According to vdW-DF3-opt2, monoclinic CaLaCoCu (C2, no. 5) has a DOS near E$_F$ (about ±0.4 eV) of 0.758 states/eV per atom.
At the DFT (PBEsol) level, cubic MgZn$_7$Si$_4$ (P$\bar{4}$3m, no. 215) shows an incompressibility of 78 GPa.
At the HSE12s level, rhombohedral CaLuSeS (R3m, no. 160) shows a lowest Γ-point phonon frequency excluding acoustic modes (imaginary reported as negative) of 135.6 cm⁻¹.
According to HSE03, tetragonal SnSiP$_2$ (I$\bar{4}$2d, no. 122) has a DOS near E$_F$ (about ±0.2 eV) of 0.057 states/eV per atom.
According to rVV10, tetradymite (Bi$_2$Te$_2$S) (-3% [11$\bar{2}$0] uniaxial strain, lateral dimensions fixed) has an E(ε) − E(0) of 7.388 meV/atom and a stress along the uniaxial loading direction (positive for tension) of -2.481 GPa.
According to r2SCAN meta-GGA, NaKS (P4/nmm) (remark: doubtful) has a harmonic mean of the directional hole effective masses of 1.751 m0.
At the DFT (PBEsol) level, antiperovskite Y$_3$SnC shows a volume of 22.6 Å3/atom.
According to DFT (PBEsol), Y2ScInN4 (P4/mmm) (-1.5% biaxial strain in the (001) plane) has an E(ε) − E(0) of 7.346 meV/atom and a mean in-plane stress σ$_∥$ (positive = tensile) of -6.171 GPa.
According to HSE06 hybrid DFT, YPd2Ge2 (I4/mmm) has a DOS near E$_F$ (about ±0.2 eV) of 0.364 states/eV per atom.
According to r²SCANh, monoclinic Al$_3$GaO$_4$ (C2, no. 5) has a calculated bandgap of 3.14 eV.
At the DFT (PBEsol) level, monoclinic MoTiSiGe$_3$ (C2, no. 5) (ε$_{biax}$ = -2.25% in the (010) plane, all other strains zero) shows a lowest Γ-point phonon frequency excluding acoustic modes (imaginary reported as negative) of 130.7 cm⁻¹.
According to PET-MAD-S 1.6 (machine-learned potential), Nb2Ru5Ir (Amm2) has an incompressibility of 231 GPa.
At the DFT (PBEsol) level, fcc Pd (ε$_{biax}$ = +1.5% in the (111) plane, all other strains zero) shows an e-ph resistivity at 300 K (I ∥ ab) of 9.272 uOhm cm, a phonon-limited electrical resistivity ρ$_c$ at 300 K of 8.780 uOhm cm, an electron-phonon coupling constant λ of 0.360 and an electron mean free path at 300 K of 6.974 nm. In the lab, unstrained Pd (Fm-3m) shows a resistivity of 10.7 μΩ cm (99.9% purity). In the lab, unstrained Pd (fcc, Fm-3m) shows a resistivity of 10.2 μΩ cm (298 K).
At the DFT-LDA level, hexagonal SrPtO$_3$ (P6$_3$22, no. 182) shows a calculated bandgap of 1.86 eV.
At the revTPSS level, trigonal Ga$_2$Al$_4$N$_5$P (P3m1, no. 156) shows a volume of 12.1 Å3/atom.
According to DFT (PBEsol), monoclinic Ag$_3$InGa$_2$O$_6$ (C2/m, no. 12) (remark: doubtful) has a harmonic mean of the directional hole effective masses of 0.676 m0.